formula, case, functional, remark, TS energy vs. gas-phase reactant [eV]
reaction Co(acac)3* → Co(acac)2* + acac* on Co/Si-terminated CoSi(100) precovered with 2.6 CH3 per nm², "1.56 nm² cell, acac: acetylacetonate", optB88-vdW//rev-vdW-DF2, the same calculation in rev-vdW-DF2 missed its lab check on clean surfaces' barriers; the surface itself rearranges; any barrier to entering the layer is left out; DFT didn't follow the whole path; an earlier saddle may be higher, -0.93